orthorhombic tantalum sulfide (Ta2S5) in Cmmm, #65
functional: SevenNet-l3i5 (machine-learned potential)
frequency of the lowest Γ-point optical mode (negative values denote imaginary frequencies): -114.7 cm^-1

hexagonal intermetallic ScTaMn4 in P-6m2, #187
functional: PET-OMat-S (machine-learned potential)
frequency of the lowest Γ-point optical mode (negative values denote imaginary frequencies): 77.23 cm^-1

tetragonal intermetallic Hf2AgIn in P4mm, #99
functional: PET-OMat-S (machine-learned potential)
frequency of the lowest Γ-point optical mode (negative values denote imaginary frequencies): 75.47 cm^-1

rhombohedral indium gallium nitride (InGaN2) in R3m, #160
functional: PBEsol
frequency of the lowest Γ-point optical mode (negative values denote imaginary frequencies): 102.9 cm^-1